rVV10 gives an atomically thin sheet of Mo2Se3Te (Pm, No. 6) (2-layer) (remark: doubtful) an electron work function of 5.30 eV. vdW-DF3-opt1 gives a SrCuZn2Ga(100) slab (Imm2, No. 44) (8.5 Å thick layer) an electron work function of 3.63 eV. r2SCAN+rVV10 predicts that a VCr8(100) slab (I4/mmm, No. 139) (4.2 Å thick layer) (remark: doubtful: the cells may be in different spin or electronic states, so their differences needn't come from the stated change) has an electron work function of 3.83 eV. vdW-DF gives the (010) surface of NbW3Mo8 (Cmmm) (9.4 Å film) an electron work function of 3.72 eV. PBEsol predicts that a UOS(100) slab (P4/nmm, No. 129) (3.7 Å thick layer) (remark: doubtful) has an electron work function of 4.35 eV. PBEsol gives a (100) film of NiAl2 (about 13 Å thick ({111} on the underlying cubic axes), with Ga for the outermost Al) an electron work function of 4.54 eV. r2SCAN+rVV10 predicts that a PtNi5Al6(010) slab (Cmmm, No. 65) (18.5 Å thick layer) has an electron work function of 4.89 eV. PBEsol predicts that a (110) film of Zr3Ag5 (about 7 Å thick, with Au for the outermost Ag) has an electron work function of 4.32 eV. r2SCAN predicts that an AlY(110) slab (Pm-3m, No. 221) (7.6 Å thick layer) has an electron work function of 3.74 eV. HSE06 predicts that a Heusler Rh2CuSn(110) slab (Fm-3m, No. 225) (6.5 Å thick layer) has an electron work function of 4.83 eV. AM05 gives an Y2ZrZn3(10-10) slab (P-3m1, No. 164) (8.4 Å thick layer) an electron work function of 2.24 eV. PBEsol predicts that the (110) surface of Y3CoTe (P21/m) (10.4 Å film) has an electron work function of 3.24 eV.